| Crystal | Symmetry | System | Method | Result |
|---|---|---|---|---|
| NbMnCoAl | F-43m | -1% biaxial strain in the (001) plane | r²SCAN | lowest optical-branch frequency at the BZ center (negative for an imaginary mode) 236.5 cm-1 |
| ordered Si0.5Ge0.5 | Pmma, #51 | biaxial ε_∥ = +2.4%, (100) plane | Tersoff (force field) | lowest optical-branch frequency at the BZ center (negative for an imaginary mode) 178.9 cm-1 |
| B1 Sc3 Sn1 | Pm-3m, #221 | -1% uniaxial deformation along [111] | PBE | lowest optical-branch frequency at the BZ center (negative for an imaginary mode) 123.2 cm-1 |
| MoTe2 | - | sheet, -0.8% uniaxial strain in its plane, at right angles to a shortest lattice vector | Stillinger-Weber (force field) | lowest optical-branch frequency at the BZ center (negative for an imaginary mode) 116.7 cm-1 |
| C2 K2 Pt1 | P-3m1, #164 | +4.5% (11-20) biaxial strain, out-of-plane dimension fixed | PBEsol | lowest optical-branch frequency at the BZ center (negative for an imaginary mode) 49.78 cm-1 |
| alpha-yttrium trialuminide | - | -3.6% (0001) biaxial strain, out-of-plane dimension fixed | PET-OMAD-S (machine-learned potential) | lowest optical-branch frequency at the BZ center (negative for an imaginary mode) 128.0 cm-1 |
| Fe3Co2Ni7 | Pmm2 | - | EAM (force field) | lowest optical-branch frequency at the BZ center (negative for an imaginary mode) 106.5 cm-1 |
| Al1 B1 N1 P1 | P3m1, #156 | - | PBE | lowest optical-branch frequency at the BZ center (negative for an imaginary mode) 184.0 cm-1; average high-frequency dielectric constant 7.363; isotropically averaged refractive index n(λ → ∞) 2.713 |
| N3 Sc2 Y1 | P-3m1, #164 | -1% uniaxial deformation along [0001] | PET-OMat-S+D3(BJ) (machine-learned potential) | lowest optical-branch frequency at the BZ center (negative for an imaginary mode) 155.8 cm-1 |
| Cu1 K5 Sb2 | R-3m, #166 | biaxial ε_∥ = -1.2%, (0001) plane | PBEsol | lowest optical-branch frequency at the BZ center (negative for an imaginary mode) 38.78 cm-1 |
| Ba1 Ca1 O6 Ti2 | Fm-3m, #225 | - | rigid-ion Morse (force field) | lowest optical-branch frequency at the BZ center (negative for an imaginary mode) 45.30 cm-1 |
| NiAg | R-3m | - | EAM (force field) | lowest optical-branch frequency at the BZ center (negative for an imaginary mode) 94.07 cm-1 |
| YInB2N4 | R3m | - | PET-OMAD-S+D3(BJ) (machine-learned potential) | lowest optical-branch frequency at the BZ center (negative for an imaginary mode) 69.49 cm-1 |
| WMoSe4 | P-6m2 | +1.2% biaxial strain in the (0001) plane | PBE+D3(BJ) | lowest optical-branch frequency at the BZ center (negative for an imaginary mode) 27.51 cm-1 |
| InAl5N6 | P3m1 | - | PBEsol | lowest optical-branch frequency at the BZ center (negative for an imaginary mode) 76.75 cm-1; average high-frequency dielectric constant 5.112; isotropically averaged refractive index n(λ → ∞) 2.261 |
| Ge2 Ir3 La1 | P6/mmm, #191 | +1.5% uniaxial deformation along [1-100] | MACE-MPA-0 (machine-learned potential) | lowest optical-branch frequency at the BZ center (negative for an imaginary mode) 45.34 cm-1 |